Calculated properties

4H-SiC (space group P6_3mc, no. 186), defect pair of oxygen replacing carbon and a silicon-on-carbon antisite, 4H polytype, charge 0, C1 symmetry, atom: the defect's O, with 2 Si as neighbours
functional: r2SCAN
∠(Si–O–Si): 143 deg

amorphous InGaZnO4 with 6.9 OH groups/nm², C atom (bonded to H, 2 C and Zr; one of 5 alike) of intact adsorbed ZrCp(NMe2)3, surface coverage 0.86 nm⁻²
functional: r²SCAN on r²SCAN+rVV10 geometries
remark: one small patch, and a learned potential made the glass; the surface is metastable, as it has a lower form; at best metastable, as a reacted form is lower
atoms-in-molecules (AIM) charge on C in the ground state: -0.09 e
Bader charge on core-ionised C, counting the hole's positive charge: -1.27 e
Bader electrons gained by the adsorbate upon core-hole creation (overestimates the charge transfer): 0.17
peak-to-peak variation of the initial-state carbon 1s shift among like atoms: 0.07 eV

hydroxylated α-Al2O3(0001) surface with 15.3 bridging OH groups per nm², surface O atom (bonded to H and 2 Al, and to Ga of the adsorbate; donating 2 H bonds to O; 0.2 Å above the adsorbate-free surface's top heavy atom) beside intact adsorbed GaCl3, surface coverage 0.73 nm⁻²
functional: r²SCAN ΔSCF on r²SCAN+rVV10 geometries
remark: its lab check passed, but had no case like this
binding energy Eb of the oxygen 1s level with respect to the vacuum level of the surface without adsorbates (calibrated to one measured line): 536.70 eV
O 1s CLS relative to the substrate component: 2.46 eV
initial-state component of the O 1s binding energy shift with respect to the substrate line: 2.27 eV
O 1s XPS shift due to final-state effects, measured from the substrate's own peak: 0.19 eV

Sn_6 cluster on monolayer MoS2, most stable configuration found, no reaction with the surface
functional: HSE06+D3(BJ)//r²SCAN+rVV10
remark: the same calculation in r2SCAN+rVV10 missed its lab check
energy per atom to break the cluster up completely into isolated adatoms on the surface: 1.50 eV
per-atom atomization energy of the supported cluster, to free atoms and the bare surface: 2.86 eV
ΔE of fission into supported clusters of size 4 and 2: 2.18 eV

In2Au2Sr (space group Pnma, no. 62), structure optimized with r2SCAN, axes chosen so that c > a > b
functional: r2SCAN
average Fermi velocity: 6.23 ×10⁵ m/s

hexagonal GaN, defect pair of iron replacing gallium and phosphorus replacing nitrogen, charge +1, C3v symmetry, local vibrational mode: the 2nd highest of 2, 2-fold degenerate, in a phonon gap
functional: r2SCAN
fractional contribution of the defect's phosphorus atom to the kinetic energy of the mode: 0.74
kinetic energy fraction of the mode localized on a Ga neighbor at 2.26 Å from the defect P: 0.08
greater of the fractional contributions to the mode kinetic energy from the 2 Ga neighbours 2.25 Å away from the P of the defect: 0.08
kinetic energy fraction of the mode localized on the smaller contributor of the 2 Ga neighbors at 2.25 Å from the defect P: 0.07

bare copper(111), reaction CH3S* + H2 → MeSH + H* at a full inhibitor layer of methanethiol (bound by MeSH → CH3S* + ½ H2; 6.1 per nm²), supercell area 1.48 nm², p_gas = 10 Pa
functional: transition-state theory on rev-vdW-DF2//r²SCAN+rVV10
remark: r2SCAN+rVV10 missed its lab check on layers' densities and losses
Arrhenius-form activation energy for release of the gaseous product from the surface at 250 °C: 0.45 eV
common logarithm of k_des in s⁻¹ for the volatile product at 250 °C: 12.0

subsurface N interstitial in Ta(110), 1.6 × 10¹⁴ N atoms/cm², most stable position in the 2.15–4.3 Å depth range
functional: BEEF-vdW on rescaled rev-vdW-DF2 geometries
remark: the same calculation in rev-vdW-DF2 missed its lab check on pure metals
nitrogen absorption energy (gas reference: NH3 minus 3/2 H2, negative for exothermic uptake): -1.56 eV
energy relative to the adsorbed state N*: 0.38 eV

gas-phase ion-pair formation e⁻ + Et2O → CH3CHOCH2CH3⁺ + H⁻ + e⁻, parent molecule: diethyl ether
functional: ωB97M-V//ωB97X-D3(BJ)
remark: not checked against measurements
thermodynamic energy threshold E_thr at 0 K: 9.29 eV

the gas-phase dissociation Si(NMe2)(OMe)⁺ → Si(OMe)⁺ + NMe2
functional: ωB97M-V//ωB97X-D3(BJ)
remark: not checked against measurements
dissociation energy at 0 K: 1.91 eV

surface reaction CCCC_ads → CCC_ads + C_ads at the Al-terminated (110) surface of Al3Ta
functional: rev-vdW-DF2
remark: this method missed its lab check
intrinsic activation energy of the surface step, from the adsorbed reactant: 1.52 eV

TlAu3Rb2 (space group Pmma, no. 51), r2SCAN-relaxed structure, a < b < c
functional: LAK
resistivity–mean free path product for transport along a, constant-λ approximation: 70.8 ×10⁻¹⁶ Ω m²
ρλ along the b axis at constant λ: 172 ×10⁻¹⁶ Ω m²
ρλ along the c axis at constant λ: 157 ×10⁻¹⁶ Ω m²
ρ×λ figure of merit (constant mean free path, from the isotropic average of the conductivity tensor): 114 ×10⁻¹⁶ Ω m²

the gas-phase ion-pair formation e⁻ + Ta(NMe2)2 → Ta(NMe2)⁺ + NMe2⁻ + e⁻
functional: PBE0-D3(BJ)//ωB97X-D3(BJ)
remark: not checked against measurements; a ground state's spin is unsure
thermodynamic energy threshold E_thr at 0 K: 9.78 eV

a-In–Ga–Zn–O with cation ratio In:Ga:Zn = 3:2:1, In atom (bonded to 6 O at 2.17 to 2.29 Å), no defects, quench #1
functional: r²SCAN with semicore states
remark: such values missed their lab check, which had only other elements; a learned potential made the glass; the sign means little, as η is near 1
C_Q(¹¹⁵In): 101 MHz

hydrogen transfer from adsorbed Ta(NH3)Cl to the N-terminated ε-TaN(10-11) surface to form adsorbed Ta(NH2)Cl
functional: rev-vdW-DF2
remark: this method missed its lab check
intrinsic activation energy of the surface step, from the adsorbed reactant: 0.52 eV

otherwise hydrogen-saturated 2×1 silicon (001) surface, band of the symmetric Si-H stretch of SiH2 bonded to Cl and Sn (one mode per cell) at the reacting site after the step SiH2Cl2(g) → SiH2Cl* + Cl* (at the two atoms of one dimer (bare Si and bare Sn)), computational cell 2.4 nm² in area
functional: r²SCAN+rVV10
remark: not checked against measurements; this method's intensities are noisy on Si and Ge, and weak ones by twofold or more; the product may have lower forms
IR intensity per cell with the field normal to the surface: 12 km/mol